Calculations on the second transition state in the aqueous cleavage of the Si-H bond of Si(OSiH3)3-H (a cluster model of silicon's native oxide) by F⁻ with NH4⁺ (3 further explicit waters, etchant at 1 mol/L, its parts already together, associative path; at this point: Si-H breaks and 2 H transfers) with B3LYP-D4/C-PCM yield an interatomic distance r(Si-H) for the bond to the departing group of 2.284 Å and an imag. freq. (abs. value) of 1095 cm^-1. With r2SCAN on HSE06 geometries, we obtain for the niobium interstitial (Nb_{i}) in diamond cubic Si (space group Fd-3m) (charge +2, spin 3/2, about Td symmetry, nucleus: Si with 4 Si at 2.35 to 2.36 Å, 6.1 Å from the atom with the most spin, mean of 24 alike) (remark: sensitive to the k-mesh) a local spin population from Voronoi analysis of 0.009 electrons. With HSE06 (partly with r2SCAN force constants) + T-matrix and Boltzmann transport, we obtain for antimony substituting for germanium (Sb_{Ge}) in zinc-blende Ge0.5Si0.5 (ordered model, q = +1, n_def = 1×10²⁰ cm⁻³, without phonon-carrier scattering) (remark: the same calculation in r2SCAN missed its lab check on dopants that give free carriers; the real, disordered material conducts heat much less well) an average inverse relaxation time for phonon-defect scattering at 0.5 THz of 0.0047 ns⁻¹, an average inverse relaxation time for phonon-defect scattering at 1 THz of 0.091 ns⁻¹, an average inverse relaxation time for phonon-defect scattering at 1.5 THz of 0.65 ns⁻¹, an average inverse relaxation time for phonon-defect scattering at 2 THz of 4.2 ns⁻¹, an average inverse relaxation time for phonon-defect scattering at 3 THz of 44 ns⁻¹ and an average inverse relaxation time for phonon-defect scattering at 4 THz of 22 ns⁻¹. With scalar-relativistic r2SCAN, we obtain for a two-atom system of uncharged Li and B in free space (for the lowest-energy unrestricted determinant found) a spin-squared expectation value ⟨S²⟩ at 1.2 Å of 2.07, a spin-squared expectation value ⟨S²⟩ at 1.3 Å of 2.05, a spin-squared expectation value ⟨S²⟩ at 1.4 Å of 2.02, a spin-squared expectation value ⟨S²⟩ at 1.5 Å of 2.01, a spin-squared expectation value ⟨S²⟩ at 1.6 Å of 2.01 and a spin-squared expectation value ⟨S²⟩ at 1.8 Å of 2.01.